According to PBEsol+D3(BJ), a 2D sheet of SSeSn (C2/m, monoclinic) (2 layers) has an electron affinity (EA) of 5.16 eV.
According to DFT-LDA, AuKTe$_2$(100) (P4/mbm, tetragonal) (8.0 Å film) has an electron affinity (EA) of 4.60 eV.
According to BEEF-vdW, the (110) surface of GaAlAsSb (Pmc21) (14.4 Å film) has an electron affinity (EA) of 4.16 eV.
According to HISS, Na$_2$NiO$_2$Rb(100) (I4/mmm, tetragonal) (9.3 Å film) (remark: doubtful: this k-mesh is coarse for a metal) has an electron affinity (EA) of 1.43 eV.